* MoWRu4Ni4 [Amm2]: DFT-PBEsol longitudinal sound velocity v$_l$ (polycrystalline) 6.036 km s⁻¹, shear sound speed (polycrystalline) 3.115 km s⁻¹, Θ$_D$ (elastic) 445.8 K
* Mg$_4$Ag$_3$Sn [R$\bar{3}$m]: DFT-r2SCAN length of lattice vector a 4.749 Å, cell length c 23.75 Å, ρ 5.794 g cm⁻³, avg. NN distance r$_{NN}$ 2.826 Å, closest atom–atom distance 2.792 Å